1. beta-manganese monoboride(001) surface, film 6.2 angstroms in thickness: LDA DOS near EF (about ±0.2 eV) 0.795 states/eV per atom, spin polarization near the Fermi level 19.76 %, max. atomic spin moment ms 2.896 Bohr magnetons